DFT results

Compound & System & Functional & Remark & Result \\
\hline
Si(CH$_3$)$_2$F–OSiH$_3$ + HF (aqueous Si–O cleavage, low-k organosilicate cluster model) & explicit solvation by 3 further H2O, 1 mol dm⁻³ etchant, by an associative mechanism & LC-ωPBE-D3(BJ)/SMD//B3LYP-D4 & this method missed its lab check & Gibbs energy barrier at 25 °C (largest rise from the reactants or any minimum reached first) 71.7 kJ/mol; log10 of the Eyring rate per bond in s⁻¹ (25 °C, 1 mol/L of etchant) 0.2 \\
the aqueous cleavage of the Si-N bond of Si(CH3)(OH)2-NHSiH3 (a cluster model of SiCN) by HF & 3 further explicit waters, etchant at 1 mol/L, associative path & DLPNO-CCSD(T)/CBS//B3LYP-D4 plus ωB97M-V/SMD solvation & this method missed its lab check; ωB97M-V's Si-N barriers are far below those from measured etch rates & Gibbs energy barrier at 25 °C (largest rise from the reactants or any minimum reached first) 55.4 kJ/mol; log10 of the Eyring rate per bond in s⁻¹ (25 °C, 1 mol/L of etchant) 3.1 \\
F⁻-mediated aqueous Si–N bond hydrolysis in the Si(NH$_2$)$_3$-N(SiH$_3$)$_2$ cluster model of SiN_x & explicit solvation by 3 further H2O, 1 mol dm⁻³ etchant, by an associative mechanism & ωB97M-V/SMD//B3LYP-D4 & this method missed its lab check; ωB97M-V's Si-N barriers are far below those from measured etch rates & Gibbs energy barrier at 25 °C (largest rise from the reactants or any minimum reached first) 93.2 kJ/mol; log10 of the Eyring rate per bond in s⁻¹ (25 °C, 1 mol/L of etchant) -3.5; log10 of the second-order Eyring rate constant per bond in L mol⁻¹ s⁻¹ (25 °C, dilute limit) -3.5 \\
the aqueous cleavage of the Si-Si bond of Si(SiH3)2(OH)-SiH3 (a cluster model of silicon) by F⁻ & 6 further explicit waters, etchant at 1 mol/L, associative path & LC-ωPBE-D3(BJ)/SMD//B3LYP-D4 & this method missed its lab check; rough, as its top isn't a saddle & Gibbs energy barrier at 25 °C (largest rise from the reactants or any minimum reached first) 82.7 kJ/mol; log10 of the Eyring rate per bond in s⁻¹ (25 °C, 1 mol/L of etchant) -1.7 \\
cleavage of the Si–Si bond in the Si cluster model SiH$_2$(SiH$_3$)-SiH$_3$ by aqueous F⁻ & explicit solvation by 3 further H2O, 1 mol dm⁻³ etchant, by an associative mechanism & PBE0-D3(BJ)/SMD//B3LYP-D4 & this method missed its lab check; rough, as its top isn't a saddle & Gibbs energy barrier at 25 °C (largest rise from the reactants or any minimum reached first) 107.7 kJ/mol; log10 of the Eyring rate per bond in s⁻¹ (25 °C, 1 mol/L of etchant) -6.1 \\
aqueous cleavage of the Si-Si bond of Si(BH3⁻)(SiH3)(OH)-SiH3 (a cluster model of silicon with boron) by HF & 1 M etchant, +3 explicit H2O, direct reaction, no adduct formed & DLPNO-CCSD(T)/CBS//B3LYP-D4 plus ωB97M-V/SMD solvation & this method missed its lab check & Gibbs energy barrier at 25 °C (largest rise from the reactants or any minimum reached first) 111.8 kJ/mol; log10 of the Eyring rate per bond in s⁻¹ (25 °C, 1 mol/L of etchant) -6.8 \\
aqueous cleavage of the Si-O bond of Si(OH)3-OSiH3 (a cluster model of SiO2) by water (helped by NH4⁺) & explicit solvation by 3 further H2O, 1 mol dm⁻³ etchant, by an associative mechanism & LC-ωPBE-D3(BJ)/SMD//B3LYP-D4 & this method missed its lab check & Gibbs energy barrier at 25 °C (largest rise from the reactants or any minimum reached first) 84.4 kJ/mol; log10 of the Eyring rate per bond in s⁻¹ (25 °C, 1 mol/L of etchant) -2.0 \\
Si–O bond cleavage in Si(OSiH$_3$)$_2$F-OSiH$_3$ (a cluster model of SiO$_2$) by H$_2$O$_2$ in aqueous solution with the reagent's O–O bond left intact & 3 additional explicit waters, etchant concentration 1 mol/L, associative mechanism, alternative to the lowest-energy path located & r2SCAN-D4/SMD//B3LYP-D4 & this method missed its lab check & Gibbs energy barrier at 25 °C (largest rise from the reactants or any minimum reached first) 82.9 kJ/mol \\
Si–N bond scission in Si(OH)$_3$-NHSi(CH$_3$)$_3$, a molecular model of SiCN, via acidic hydrolysis with H$_3$O⁺ in water & 3 additional explicit waters, etchant concentration 1 mol/L, associative mechanism, alternative to the lowest-energy path located & ωB97M-V/SMD//B3LYP-D4 & this method missed its lab check; the vibrations don't confirm a saddle; ωB97M-V's Si-N barriers are far below those from measured etch rates & Gibbs energy barrier at 25 °C (largest rise from the reactants or any minimum reached first) 40.5 kJ/mol \\
aqueous-phase HF$_2$⁻ attack cleaving the Ta–N linkage of the TaO(OH)$_2$-NHTaO(OH)$_2$ cluster representing an oxidized tantalum nitride surface & 3 extra explicit H2O, [etchant] = 1 M, incoming ligand coordinates to the metal first & r2SCAN-D4/SMD//B3LYP-D4 & this method missed its lab check; the metal has fewer neighbors than in many solids, so may react far more easily than its film; the metal may hold too few waters; ωB97M-V's barriers on metals are below measured ones; forms with a further bridge, which can be much lower, were left out & Gibbs energy barrier at 25 °C (largest rise from the reactants or any minimum reached first) 45.6 kJ/mol; log10 of the Eyring rate per bond in s⁻¹ (25 °C, 1 mol/L of etchant) 4.8 \\
aqueous cleavage of the Si-O bond of Si(OSiH3)2(SiH3)-OSiH3 (a cluster model of silicon's native oxide) by F⁻ & explicit solvation by 3 further H2O, 1 mol dm⁻³ etchant, by an associative mechanism & ωB97M-V/C-PCM//B3LYP-D4 & this method missed its lab check & Gibbs energy barrier at 25 °C (largest rise from the reactants or any minimum reached first) 67.7 kJ/mol; log10 of the Eyring rate per bond in s⁻¹ (25 °C, 1 mol/L of etchant) 0.9 \\
the aqueous cleavage of the Ge-O bond of Ge(OH)3-OSiH3 (a cluster model of SiGe's oxide) by Cl⁻ & 3 further explicit waters, etchant at 1 mol/L, associative path & ωB97M-V/C-PCM//B3LYP-D4 & this method missed its lab check & Gibbs energy barrier at 25 °C (largest rise from the reactants or any minimum reached first) 85.2 kJ/mol; log10 of the Eyring rate per bond in s⁻¹ (25 °C, 1 mol/L of etchant) -2.1 \\